LaZrAs (P4/nmm) was studied in HSE06, where its density of states within about 0.2 eV of the Fermi level equals 0.572 states/eV per atom.
Oxygen-site nitrogen (next to 2 Hf and 1 Ti) in hafnium titanium oxide HfTiO4 (No. 113) (sublattice concentration 1/16) was studied in B3LYP, where its theoretical gap between filled and empty levels equals 2.469 eV, its net spin moment of the cell equals 1 μB and its largest spin moment on one atom equals 0.541 μB.